First-principles data

Al2PAs (Pmm2), substitutional Sb impurity at the As site (Sb_As) (site 3 of 3), 1 out of 6 / HSE / calculated largest spacing between adjacent energy levels near the Fermi level 1.817 eV / calculated gap between the highest occupied and lowest unoccupied levels 1.817 eV
Na2MoCl4F2 (C2/m) / LDA / electronic density of states near the Fermi level (within about 0.4 eV) 0.372 states/eV per atom / spin polarization P close to the Fermi level 95.31 % / maximum spin magnetic moment on a single atom 1.571 μB
PdZrAs2(100) (P4/nmm), 9.7-Å-thick slab / MGGAC / E_vac − EF 4.64 eV
KNiRhCl6 (P312), neutral Cl self-interstitial (Cl_i), 27-atom supercell / TM / calculated largest spacing between adjacent energy levels near the Fermi level 1.413 eV / calculated gap between the highest occupied and lowest unoccupied levels 0.278 eV
Ni3Au2In2(0001) (R-3m), 13.3-Å-thick slab / HSE (remark: doubtful: it includes the strain energy of another functional's geometry) / surface energy 1.04 J/m2
6R-tantalum(IV) selenide, substitutional Cr impurity at the Ta site (Cr_Ta) (site 1 of 2), 1 out of 8 / HSE03 (remark: doubtful: the k-mesh, or the interpolation on it, may be too coarse) / cell spin magnetic moment 4.708 μB
Hf4TiC5(100) (I4/m), 10.8-Å-thick slab / SG4 (remark: doubtful: it includes the strain energy of another functional's geometry) / surface energy 2.76 J/m2
Cs2SrZn2Se4 (C2/m) / HSE / cell volume per atom 31.8 Å³ per atom
Rb3NiO2, (100) film, roughly 9 Å in thickness, outermost Rb sites occupied by Cs / GGA-PBEsol (remark: doubtful) / E_vac − EF 1.53 eV
Mn2FeCo5Ni12 (Pm) / GGA-PBEsol / calculated E_gap 0.00 eV
Cu7In6(10-11) (R-3m), 4.4-Å-thick slab / HSE / calculated E_gap 0.00 eV
titanium orthosilicate (P63mc) / HSE / cell volume per atom 20.3 Å³ per atom
Ta2WMoO11 (R3m), sheet, 2 layers / optB88-vdW / me* 0.59 m_0
nickel(II) diselenite (C2/c), neutral O vacancy (V_O) (site 1 of 3), 32-atom supercell / HSE / mean outward NN displacement Δr around the defect -0.325 Å / greatest distance moved by any host atom 0.337 Å
Ag2CdSnS3Se (Cm) / SG4 / formation energy from the elements -0.29 eV atom⁻¹
Ti3PtO (I4/mcm), neutral Ti vacancy (V_Ti) (14-fold site), 40-atom supercell / optB88-vdW / electronic density of states near the Fermi level (within about 0.4 eV) 0.913 states/eV per atom